First-principles data

formula, space group, system, method, remark, result
non-polar Pbcn phase of HfO2 with 6.25% of the cations replaced by Tb and 1.56% of the O sites vacant for charge compensation, -, "stress-free, one quasi-random Hf30Tb2O63 cell", GGA-PBEsol, not checked against measurements; 4f levels left out, computed E_gap (counting any defect levels) 3.52 eV
"BAs:Zn (F-43m, [Zn] = 2.3×10²¹ cm⁻³, 6.25% of the B sublattice)", -, "periodic array of neutral dopants, at the undoped r2SCAN lattice, no spin-orbit coupling", HSE06 on r²SCAN geometries, not checked against measurements; the Fermi level is uncertain, energy difference between the valence band edge and the Fermi level (E_v − E_F) 0.533 eV; E_C − E_F 2.039 eV
ferroelectric LiTaO3, R3c, Be on Ta's site, DD-RSH-CAM, this charge state isn't settled, Be–O nearest-neighbour bond length for charge +3 1.52 Å; displacement of Be from the lattice site in charge state +3 1.41 Å; Be–O nearest-neighbour bond length for charge +2 1.53 Å; displacement of Be from the lattice site in charge state +2 1.34 Å; Be–O nearest-neighbour bond length for charge +1 1.58 Å; displacement of Be from the lattice site in charge state +1 0.93 Å
"hexafluoroacetylacetone (enol) adsorbed on hydroxylated β-Ga2O3(010), with 5.8 terminal OH and 5.8 bridging OH per nm²", -, "coverage 0.73 per nm², intact", r²SCAN+rVV10, -, "q_ads (Bader, net) -0.24 e; ΔE_vac on adsorption 0.27 eV"
second transition state in the aqueous oxidation of the Ge-Ge bond of GeH(OH)2-GeH3 (a cluster model of germanium) by H2O2 with NH3, -, "3 further explicit waters, etchant at 1 mol/L, its parts already together, multistep oxidation; at this point: Ge-O forms, Ge-Ge breaks, O-O breaks and H transfer", ωB97M-V/SMD//B3LYP-D4, -, WBI(Ge–Ge_leaving) 0.61; IAO partial charge of the central Ge 1.20 e; IAO partial charge of the leaving germanium atom 0.20 e
2-atom rhenium cluster adsorbed on the hydrogen-passivated 4H-SiC(0001) surface (one H per outermost Si), -, "lowest form found, including any reaction with the surface", rev-vdW-DF2, "the same calculation in r2SCAN+rVV10 missed its lab check; it reacts with the surface, and a lower structure may well be missing", "cluster binding energy per atom vs. separated adatoms on the surface (positive = bound) 1.23 eV; E_f/atom, referenced to the bulk metal 3.58 eV; cohesive energy per atom of the adsorbed cluster, including its bonding to the surface, vs. free atoms (positive = bound) 4.50 eV"
triclinic Ge4SeS3, P-1, "point defect Au_Ge, an ordered alloy, on the 2i site with 2 S + 1 Se neighbours at a mean 2.48 Å, in the growth that favours it most, with chemical potentials relative to the elements of 0 eV for Au and 0 eV for Ge", r²SCAN+rVV10 with HSE06 band edges + a polaron self-interaction correction, not checked against measurements, formation energy at the VBM for charge state 0 1.32 eV
"bare θ-TaN(0001), ending in Ta", -, "surface Ta atom (bonded to H and 3 N; level with the adsorbate-free surface's top heavy atom; one of 3 alike) beside reacted iPrOH (split into C3H7O (on Ta) and H (on Ta)), coverage 1.12 per nm²", RPBE ΔSCF on r²SCAN+rVV10 geometries, "its lab check passed, but had no case like this; the surface is metastable, as it has a lower form; its calibration, in a metal, may not carry over; other products may be lower", "binding energy of the Ta 4f7/2 photoemission line (zero at the Fermi level, calibrated using one measured line) 22.65 eV"
amorphous In-Ga-Zn-O (In:Ga:Zn = 2:1:3), -, "mean spectrum of 56 random O atoms, defect-free, 1 eV broadening, energy scale calibrated to ZnO's measured peak", LAK with a full core hole on r²SCAN geometries, such values missed their lab check; a learned potential made the glass, photon energy at which the O K-edge absorption cross section first reaches 0.25 Mb 531.90 eV; centroid energy of the O K-edge absorption spectrum between 528 and 548 eV 538.43 eV; position of the only O K-edge absorption peak 534.3 eV
"hydroxylated wurtzite ZnO(0001), with 5.6 bridging OH per nm²", -, "surface Zn atom (bonded to 4 O; 1.2 Å below the adsorbate-free surface's top heavy atom) beside intact adsorbed iPrOH, coverage 0.92 per nm²", r²SCAN+rVV10, "the slab has an unscreened polarization field; at best metastable, as a reacted form is lower; a bond of the surface opens", distance from Zn to its nearest bonded O neighbour 1.96 Å; longest Zn-O bond distance 2.00 Å
single Nb adatom on monolayer WSe2, -, -, rev-vdW-DF2, "the same calculation in r2SCAN+rVV10 missed its lab check on barriers; a closer site of lower spin may have been missed; the adatom is metastable, as it's lower once it enters or rearranges the surface", lowest-barrier direction's hop activation energy 0.563 eV
Sr4Ti3O10 in the Ruddlesden-Popper structure with potassium on strontium sites and tantalum on titanium sites (1 K and 1 Ta in 2 formula units), -, "lowest arrangement found, stress-free, space group C2, the ideal Ruddlesden-Popper cell's axes a ≤ b, single domain at 0 K and fixed strain", r²SCAN+rVV10 with PBEsol's Born charges and ε∞, this method missed its lab check, mean zero-frequency dielectric permittivity ε(0) 76.0; static k-value in the a direction 102; static permittivity in the b direction 103; static relative permittivity along the c axis 23.1
"Ta/Re(0001) (single adatom, B step, triangular microfacet)", -, -, transition-state theory on RPBE with r²SCAN+rVV10's prefactor, the same calculation in r2SCAN+rVV10 missed its lab check on barriers, adatom jump rate per path on the terrace at 25 °C 7.1e+07 s⁻¹; adatom jump rate per path on the terrace at 100 °C 5.5e+08 s⁻¹; adatom jump rate per path on the terrace at 250 °C 5.6e+09 s⁻¹; adatom jump rate per path on the terrace at 400 °C 2e+10 s⁻¹
Ta2C, P-3m1, "F migration by the interstitial mechanism, in the fastest direction, within the (001) plane, under 1 bar of F2, as if the solution stayed dilute and no compound formed", RPBE + harmonic transition-state theory on rescaled r²SCAN geometries and vibrations, "not checked against measurements; one saddle of the network is mostly a move of host atoms, with an assumed prefactor; beyond the dilute limit, so only a formal value", log10 permeability in atoms/(m·s) at 100 °C -0.4
H_i in a-In-Ga-Zn-O (In:Ga:Zn = 1:4:1), -, "174-atom sample no. 8, Fermi level at the conduction band minimum, against ½H2", HSE06 (relaxed in HSE06), "a learned potential made the glass; the activation energy is too high, to judge by measurements", ΔE_f(min) + ΔE_m(long-range) for charge state +1 0.82 eV
cubic gallium monoarsenide, -, "(As_Ga–Ga_As) defect complex, charge -1, spin 1/2, about C3v symmetry, nucleus: Ga with 4 As at 2.45 to 2.46 Å, 6.11 Å from the atom with the most spin, mean of 6 alike", DD-PBE0 on HSE06 geometries, this charge is never the stable one; the isotropic part lacks core polarization, isotropic hyperfine parameter a(⁶⁹Ga) 77.4 MHz; anisotropic part (A∥ − a_iso)/2 of the ⁶⁹Ga hyperfine interaction 1.64 MHz
ZB indium monophosphide, -, "point defect Re_In, net spin 1 μB at charge +1 and 0 μB at charge 0", DD-r²SCAN, -, mass-weighted atomic displacement between the relaxed +1 and 0 charge states 1.34 amu^½ Å; maximum ionic displacement between the +1 and 0 charge states 0.04 Å
adjacent Nb_Mo–O_Te complex in free-standing monolayer 2H-MoTe2, -, -, dielectric-dependent range-separated hybrid r²SCAN, -, stable charge state at midgap Fermi level -1 e; most positive stable charge state 0.00 e; minimum stable defect charge q_min -1 e
(101)-oriented alpha-cristobalite SiO2 with a silanol number of 4.9 OH/nm2 (all single silanols), -, "reaction O-Ti(OEt)3* + H → O-Ti(OEt)2* + EtOH (ligand's removal by a hydrogen atom; following O-H* + Ti(OEt)4 → O-Ti(OEt)3* + EtOH; the grafted Ti is bonded to one O of the surface), 1.63 nm² cell", HSE06-D3(BJ)//r²SCAN+rVV10 with a ωB97M-V cluster correction, not checked against measurements, "activation energy E_a measured from the adsorbed state 0.23 eV; saddle-point energy relative to the reactant asymptote 0.30 eV; transition-state energy relative to the adsorbed products 1.76 eV; largest energy rise from any state to any later state along the reaction coordinate, including product desorption 0.71 eV"
gas-phase dissociation Ti(CH2tBu)Cl3⁻ → TiCl3 + CH2tBu⁻, -, -, ωB97M-V//ωB97X-D3(BJ), not checked against measurements, 0 K dissociation energy 4.40 eV
gaseous HCl, -, name: hydrogen chloride, G0W0@ωB97X-D3(BJ)//ωB97X-D3(BJ), -, "binding energy of occupied level 1 counted down from the HOMO, degenerate levels counted once 12.7 eV; binding energy of occupied level 2 counted down from the HOMO, degenerate levels counted once 16.7 eV"
interstitial H near the interface of amorphous HfO2 on monolayer WS2, -, "4.3 Å into the amorphous HfO2 from interface 1, bonded to 1 Hf + 1 O at charge +1, bonded to 2 Hf at charge -1", HISS, one site in one model; its depth differs with its charge; the same calculation in HSE06 missed its lab check, effective Hubbard correlation energy U of the defect at charge 0 -4.24 eV
gaseous GeFBr, -, name: bromofluorogermylene, binary-encounter-Bethe (BEB) theory on Hartree-Fock orbitals with an ωB97M-V threshold, this method missed its lab check, peak electron-impact total ionization cross section (TICS) 7.85 Å²
amorphous Ga-Zn oxide (Ga:Zn = 5:1), -, "O atom (bonded to 2 Ga and 1 Zn at 1.82 to 1.98 Å), defect-free, quenched sample 3", HSE06 on r²SCAN geometries, such values missed their lab check; a learned potential made the glass, ¹⁷O C_Q 6.26 MHz